DFT results

Hf2SnSe6 in C2/m, atomically thin sheet, 1 ML; rVV10; theoretical bandgap energy 0.39 eV
Hf2Zr7 in P-62m, (10-10) surface, 7.5 Å film; r2SCAN meta-GGA; theoretical bandgap energy 0.00 eV
Hf2VCN2 (11-20) in P3m1, slab thickness = 7.9 Å; HSE06 hybrid DFT; theoretical bandgap energy 0.00 eV
Zr3NbPd2, thin (110)-oriented layer, ≈10-Å-thick layer, film plane {110} in the underlying cubic frame; HSE06 hybrid DFT; theoretical bandgap energy 0.00 eV